Simulation summary

r2SCAN+rVV10 gives the reaction As-Se + H2 → As-H + H-Se of one molecule with one As-Se bond in a-As2Se3 (at one 2.46 Å bond picked as typical, with the attacked As bonded to 3 Se, and the leaving Se to 1 Se and 1 As at an angle of 108° to the bond) (remark: a learned potential made the glass) a ZPE correction to the energy of the reactant complex (relative to the isolated molecule and pristine glass) of 0.11 eV and a ZPE-corrected minus uncorrected reaction energy (both measured from the free gas and the empty glass) of 0.14 eV.

r2SCAN+rVV10 gives the reaction Ca-O + NH3 → Ca-NH2 + H-O of one molecule with one Ca-O bond in amorphous CaMgSi2O6 (at one 2.38 Å bond picked for a low transition state, with the attacked Ca bonded to 5 O, and the leaving O to 1 Si and 3 Ca at angles of 112°, 118° and 136° to the bond) (remark: a learned potential made the glass; other bonds change too) a ZPE correction to the energy of the reactant complex (relative to the isolated molecule and pristine glass) of 0.14 eV, a ZPE correction to the barrier measured from the separated reactants (free gas and empty glass) of 0.05 eV and a ZPE-corrected minus uncorrected reaction energy (both measured from the free gas and the empty glass) of 0.09 eV.

r2SCAN+rVV10 gives the reaction B-O + H2 → B-H + H-O of one molecule with one B-O bond in borosilicate glass with four B to 15 Si (modelled as Si30B8O72) (at one 1.36 Å bond picked as typical, with the attacked B bonded to 3 O, and the leaving O to 1 B and 1 Si at an angle of 125° to the bond) (remark: the glass is a bond-switching model) a ZPE correction to the energy of the reactant complex (relative to the isolated molecule and pristine glass) of 0.03 eV.

r2SCAN+rVV10 gives the reaction Si-N + HCl → Si-Cl + H-N of one molecule with one Si-N bond in amorphous SiCN:H with a hydrogen content of 21 at.% (simulation cell Si46N32C26H28) (at one 1.73 Å bond picked as typical, with the attacked Si bonded to 2 N and 2 C, and the leaving N to 3 Si at angles of 121° and 122° to the bond) (remark: the glass is a bond-switching model; this glass's gap and easiest reactions may be those of defects) a ZPE correction to the energy of the reactant complex (relative to the isolated molecule and pristine glass) of 0.08 eV.

r2SCAN+rVV10 gives the reaction Si-O + CH3OH → Si-OCH3 + H-O of one molecule with one Si-O bond in H-containing amorphous SiOCN (11 at.% H, simulated as Si40O40N18C10H14) (at one 1.6 Å bond picked as typical, with the attacked Si bonded to 3 O and 1 C, and the leaving O to 2 Si at an angle of 120° to the bond) (remark: the glass is a bond-switching model) a ZPE correction to the energy of the reactant complex (relative to the isolated molecule and pristine glass) of 0.05 eV.

r2SCAN+rVV10 gives the reaction Si-H + HBr → Si-Br + H2 of one molecule with one Si-H bond in hydrogenated amorphous silicon carbide (SiC:H) with 42% H (modelled as Si40C44H60) (at one 1.49 Å bond picked for a low product, with the attacked Si bonded to 1 H and 3 C, and the leaving H to 1 Si) (remark: the glass is a bond-switching model) a ZPE correction to the energy of the reactant complex (relative to the isolated molecule and pristine glass) of 0.04 eV, a ZPE correction to the barrier measured from the separated reactants (free gas and empty glass) of 0.01 eV and a vibrational zero-point term in the reaction energy (starting from the free molecule and the gas-free glass, ending with the by-product as free gas) of -0.09 eV.

r2SCAN+rVV10 gives the reaction Nb-O + H2S → Nb-SH + H-O of one molecule with one Nb-O bond in amorphous Nb2O5 (at one 1.94 Å bond picked as typical, with the attacked Nb bonded to 7 O, and the leaving O to 2 Nb at an angle of 166° to the bond) (remark: a learned potential made the glass) a ZPE correction to the energy of the reactant complex (relative to the isolated molecule and pristine glass) of 0.12 eV.

r2SCAN+rVV10 predicts that the reaction Ge-Se + HBr → Ge-Br + H-Se of one molecule with one Ge-Se bond in a-GeSe2 (at one 2.51 Å bond picked as typical, with the attacked Ge bonded to 3 Se and 1 Ge, and the leaving Se to 3 Ge at angles of 105° and 111° to the bond) (remark: a learned potential made the glass) has a ZPE correction to the energy of the reactant complex (relative to the isolated molecule and pristine glass) of 0.03 eV and a ZPE-corrected minus uncorrected reaction energy (both measured from the free gas and the empty glass) of 0.05 eV.